- Ti2Rh in I4/mmm, No. 139, Mg_Rh, 1 in every 9 substituted: SG4 density of states within about 0.4 eV of the Fermi level 0.672 states/eV per atom
- MgZr2Sn in I4/mmm, No. 139, neutral Mg_Zr, 36-atom host supercell: DFT-r2SCAN density of states within about 0.4 eV of the Fermi level 0.627 states/eV per atom
- Zr6IrSb2 in P-62m, No. 189: BEEF-vdW density of states within about 0.4 eV of the Fermi level 0.839 states/eV per atom
- Y3Au7Ga4 in P-1, No. 2, Al_Ga (5-fold site), 1 in every 8 substituted: DFT-r2SCAN density of states within about 0.4 eV of the Fermi level 0.455 states/eV per atom
- La2PdAgSb4 in P-4m2, No. 115, Au_Pd, 1 in every 4 substituted: LAK density of states within about 0.4 eV of the Fermi level 0.455 states/eV per atom
- ordered LaPt2Ge0.5Si1.5 in P-4m2, No. 115, neutral La_Pt (site 1 of 3), 30-atom host supercell: mBEEF density of states within about 0.4 eV of the Fermi level 0.439 states/eV per atom
- YCoSi in P4/nmm, No. 129, Hf_Y, 1 in every 8 substituted: DFT (LDA) density of states within about 0.4 eV of the Fermi level 0.849 states/eV per atom
- InGaAlSb3 in Amm2, No. 38, Zn_Al, 1 in every 4 substituted: DFT-PBEsol density of states within about 0.4 eV of the Fermi level 0.355 states/eV per atom